PBEsol + non-self-consistent spin-orbit coupling on rescaled r2SCAN geometries run on Al2Au (Fm-3m), isolated [110] wire in vacuum, 0.77 nm in diameter,, wire stoichiometry Al7Au4, 11 atoms in the 1D unit cell, temperature 300 K, axial current flow (remark: not checked against measurements) finished: conductance in the ballistic limit (Fermi energy shifted by -0.2 eV) = 4.12 G₀, conductance in the ballistic limit (Fermi energy shifted by -0.1 eV) = 3.17 G₀, conductance in the ballistic limit (Fermi energy shifted by +0.1 eV) = 4.78 G₀, conductance in the ballistic limit (Fermi energy shifted by +0.2 eV) = 5.85 G₀
RPBE on rescaled r2SCAN geometries run on HfN (Fm-3m), isolated [110] wire in vacuum, 0.6 nm in diameter,, wire stoichiometry Hf4N4, 8 atoms in the 1D unit cell, temperature 300 K, axial current flow (remark: not checked against measurements; very sensitive to the Fermi level) finished: conductance in the ballistic limit (Fermi energy shifted by -0.2 eV) = 1.49 G₀, conductance in the ballistic limit (Fermi energy shifted by -0.1 eV) = 1.49 G₀, conductance in the ballistic limit (Fermi energy shifted by +0.1 eV) = 2.08 G₀, conductance in the ballistic limit (Fermi energy shifted by +0.2 eV) = 3.28 G₀
RPBE on rescaled r2SCAN geometries run on NbSi2 (P6222), isolated [2-1-10] wire in vacuum, 1.18 nm in diameter,, wire stoichiometry Nb12Si24, 36 atoms in the 1D unit cell, temperature 300 K, axial current flow (remark: not checked against measurements; partly reconstructed from the ideal cut; functionals differ widely on its moments; its moments gain little, and may vanish with more k-points) finished: conductance in the ballistic limit (Fermi energy shifted by -0.2 eV) = 2.46 G₀, conductance in the ballistic limit (Fermi energy shifted by -0.1 eV) = 2.02 G₀, conductance in the ballistic limit (Fermi energy shifted by +0.1 eV) = 2.63 G₀, conductance in the ballistic limit (Fermi energy shifted by +0.2 eV) = 2.20 G₀
DFT (r2SCAN) run on Al3Cu2 (P-3m1), isolated [0001] wire in vacuum, 0.43 nm in diameter,, wire stoichiometry Al3Cu2, 5 atoms in the 1D unit cell, temperature 300 K, axial current flow (remark: not checked against measurements) finished: conductance in the ballistic limit (Fermi energy shifted by -0.2 eV) = 1.00 G₀, conductance in the ballistic limit (Fermi energy shifted by -0.1 eV) = 1.60 G₀, conductance in the ballistic limit (Fermi energy shifted by +0.1 eV) = 1.99 G₀, conductance in the ballistic limit (Fermi energy shifted by +0.2 eV) = 1.68 G₀
PBEsol on rescaled r2SCAN geometries run on Si2Zr (Cmcm), isolated [001] wire in vacuum, 0.42 nm in diameter,, wire stoichiometry ZrSi2, 3 atoms in the 1D unit cell, temperature 300 K, axial current flow (remark: not checked against measurements; another spin state competes) finished: conductance in the ballistic limit (Fermi energy shifted by -0.2 eV) = 1.87 G₀, conductance in the ballistic limit (Fermi energy shifted by -0.1 eV) = 1.54 G₀, conductance in the ballistic limit (Fermi energy shifted by +0.1 eV) = 2.01 G₀, conductance in the ballistic limit (Fermi energy shifted by +0.2 eV) = 2.79 G₀
RPBE on rescaled r2SCAN geometries run on MoP (P-6m2), free-standing 2.05 nm diameter [0001] nanowire, 73 atoms per repeat, as Mo37P36, 300 K, current along the wire (remark: not checked against measurements; functionals differ widely on its moments; its moments gain little, and may vanish with more k-points) finished: Sharvin conductance = 17.7 G₀, Sharvin conductance per unit area = 0.410 ×10¹⁵ S/m², (G_bal/A)/(G_bal/A)_bulk = 0.556, σ/σ_bulk in the constant relaxation time approximation with τ = τ_bulk = 0.261
DFT (PBEsol) run on Co (P63/mmc), isolated [0001] wire in vacuum, 1.05 nm in diameter,, temperature 300 K, axial current flow, 33 atoms in the 1D unit cell (remark: not checked against measurements; a lower magnetic state may have been missed) finished: conductance in the ballistic limit (Fermi energy shifted by -0.2 eV) = 9.34 G₀
RPBE on rescaled r2SCAN geometries run on HfSi2 (Cmcm), isolated [001] wire in vacuum, 0.92 nm in diameter,, wire stoichiometry Hf5Si10, 15 atoms in the 1D unit cell, temperature 300 K, axial current flow (remark: not checked against measurements; partly reconstructed from the ideal cut) finished: Sharvin conductance = 2.13 G₀, Sharvin conductance per unit area = 0.242 ×10¹⁵ S/m², (G_bal/A)/(G_bal/A)_bulk = 0.565, σ/σ_bulk in the constant relaxation time approximation with τ = τ_bulk = 0.223, majority-spin fraction of the ballistic conductance = 43 %
PBEsol on rescaled r2SCAN geometries run on Al3Ru2 (I4/mmm), isolated [100] wire in vacuum, 1.34 nm in diameter,, wire stoichiometry Al19Ru13, 32 atoms in the 1D unit cell, temperature 300 K, axial current flow (remark: not checked against measurements; its moments gain little, and may vanish with more k-points) finished: conductance in the ballistic limit (Fermi energy shifted by -0.2 eV) = 12.3 G₀, conductance in the ballistic limit (Fermi energy shifted by -0.1 eV) = 13.1 G₀, conductance in the ballistic limit (Fermi energy shifted by +0.1 eV) = 11.4 G₀, conductance in the ballistic limit (Fermi energy shifted by +0.2 eV) = 12.8 G₀
RPBE on rescaled r2SCAN geometries run on PdSi (Pnma), isolated [010] wire in vacuum, 1.36 nm in diameter,, wire stoichiometry Pd17Si17, 34 atoms in the 1D unit cell, temperature 300 K, axial current flow (remark: not checked against measurements) finished: conductance in the ballistic limit (Fermi energy shifted by -0.2 eV) = 7.73 G₀, conductance in the ballistic limit (Fermi energy shifted by -0.1 eV) = 8.00 G₀, conductance in the ballistic limit (Fermi energy shifted by +0.1 eV) = 7.11 G₀, conductance in the ballistic limit (Fermi energy shifted by +0.2 eV) = 7.60 G₀
DFT (r2SCAN) run on Al (Fm-3m), isolated [111] wire in vacuum, 2.41 nm in diameter,, temperature 300 K, axial current flow, 199 atoms in the 1D unit cell (remark: not checked against measurements; the k-mesh may miscount a channel) finished: conductance in the ballistic limit (Fermi energy shifted by -0.2 eV) = 31.5 G₀, conductance in the ballistic limit (Fermi energy shifted by -0.1 eV) = 27.1 G₀, conductance in the ballistic limit (Fermi energy shifted by +0.1 eV) = 37.7 G₀, conductance in the ballistic limit (Fermi energy shifted by +0.2 eV) = 41.3 G₀
PBEsol on rescaled r2SCAN geometries run on AlOs (Pm-3m), isolated [100] wire in vacuum, 1.17 nm in diameter,, wire stoichiometry Al12Os12, 24 atoms in the 1D unit cell, temperature 300 K, axial current flow (remark: not checked against measurements; functionals differ widely on its moments) finished: Sharvin conductance = 12.1 G₀, Sharvin conductance per unit area = 0.868 ×10¹⁵ S/m², (G_bal/A)/(G_bal/A)_bulk = 0.686, σ/σ_bulk in the constant relaxation time approximation with τ = τ_bulk = 0.390
RPBE on rescaled r2SCAN geometries run on Al3Zr (I4/mmm), isolated [100] wire in vacuum, 0.94 nm in diameter,, Strukturbericht D0₂₃, 16 atoms per translational repeat, stoichiometry Al12Zr4, at 300 K, longitudinal current (remark: not checked against measurements; its moments gain little, and may vanish with more k-points) finished: Sharvin conductance = 5.37 G₀, Sharvin conductance per unit area = 0.591 ×10¹⁵ S/m², (G_bal/A)/(G_bal/A)_bulk = 1.38, σ/σ_bulk in the constant relaxation time approximation with τ = τ_bulk = 0.605, majority-spin fraction of the ballistic conductance = 65 %
DFT (r2SCAN) run on ScAl (Pm-3m), free-standing 1.01 nm diameter [110] nanowire, 20 atoms per repeat, as Al10Sc10, 300 K, current along the wire (remark: not checked against measurements; magnetic here, unlike the bulk, perhaps spuriously; gapped, so only thermal carriers conduct and the value is very unsure) finished: Sharvin conductance = 0.254 G₀, Sharvin conductance per unit area = 0.0245 ×10¹⁵ S/m², (G_bal/A)/(G_bal/A)_bulk = 0.0633, σ/σ_bulk in the constant relaxation time approximation with τ = τ_bulk = 0.0171
RPBE on rescaled r2SCAN geometries run on Al3Ti (I4/mmm), isolated [100] wire in vacuum, 1.02 nm in diameter,, D0₂₂ structure, 20 atoms per repeat, Al15Ti5, 300 K, current along the wire axis (remark: not checked against measurements; functionals differ widely on its moments) finished: conductance in the ballistic limit (Fermi energy shifted by -0.2 eV) = 5.70 G₀, conductance in the ballistic limit (Fermi energy shifted by -0.1 eV) = 4.53 G₀, conductance in the ballistic limit (Fermi energy shifted by +0.1 eV) = 4.23 G₀, conductance in the ballistic limit (Fermi energy shifted by +0.2 eV) = 5.78 G₀
PBEsol + non-self-consistent spin-orbit coupling on rescaled r2SCAN geometries run on OsSi (Pm-3m), free-standing 0.47 nm diameter [100] nanowire, 4 atoms per repeat, as Os2Si2, 300 K, current along the wire (remark: not checked against measurements; run without spin, though it may be magnetic) finished: conductance in the ballistic limit (Fermi energy shifted by -0.2 eV) = 2.51 G₀, conductance in the ballistic limit (Fermi energy shifted by -0.1 eV) = 2.07 G₀, conductance in the ballistic limit (Fermi energy shifted by +0.1 eV) = 3.95 G₀, conductance in the ballistic limit (Fermi energy shifted by +0.2 eV) = 4.25 G₀
RPBE on rescaled r2SCAN geometries run on Ti (P63/mmc), isolated [2-1-10] wire in vacuum, 0.47 nm in diameter,, temperature 300 K, axial current flow, 3 atoms in the 1D unit cell (remark: not checked against measurements) finished: conductance in the ballistic limit (Fermi energy shifted by -0.2 eV) = 2.90 G₀, conductance in the ballistic limit (Fermi energy shifted by -0.1 eV) = 2.52 G₀, conductance in the ballistic limit (Fermi energy shifted by +0.1 eV) = 3.29 G₀, conductance in the ballistic limit (Fermi energy shifted by +0.2 eV) = 3.58 G₀
RPBE on rescaled r2SCAN geometries run on MoSi2 (I4/mmm), isolated [110] wire in vacuum, 2 nm in diameter,, wire stoichiometry Mo36Si70, 106 atoms in the 1D unit cell, temperature 300 K, axial current flow (remark: not checked against measurements; functionals differ widely on its moments; its moments gain little, and may vanish with more k-points; the k-mesh may miscount a channel) finished: Sharvin conductance = 8.85 G₀, Sharvin conductance per unit area = 0.215 ×10¹⁵ S/m², (G_bal/A)/(G_bal/A)_bulk = 1.86, σ/σ_bulk in the constant relaxation time approximation with τ = τ_bulk = 0.932, majority-spin fraction of the ballistic conductance = 52 %